Simulation summary

## bare Cu(110) vs. methylated a-SiO2 as a SiOCH model (2.8 nm⁻² Si-CH3, 1.4 nm⁻² OH), initial uptake of bis(ethylcyclopentadienyl)ruthenium with no inhibitor, under 10 Pa of precursor
transition-state theory on rev-vdW-DF2//r2SCAN+rVV10 (no better than guessing on published processes) results
remark: this method missed its lab check on sticking probabilities; first steps on ideal surfaces, not a film's selectivity; one patch of a glass that a learned potential made; the limits are for a further step that takes 1 s or no time; the slab may have a lower form; this approach missed its lab check on selectivity; uptake on Cu(110) may be too high; uptake on SiOCH may be too high
lower limit of log10 of the uptake-rate ratio Cu(110)/SiOCH at 150 °C: 15.0
upper bound on log10 of the uptake-rate ratio, Cu(110) to SiOCH, at 150 °C: 17.9